{"compound": "gas-phase reaction SiHBr3 → SiBr2 + HBr", "method": "transition-state theory on ωB97M-V//PBE0-D3(BJ) with Lindemann falloff", "remark": "this method missed its lab check on main-group rates", "log10 of the rate constant in s⁻¹ (300 °C, in 100 Pa of N2)": -10.0}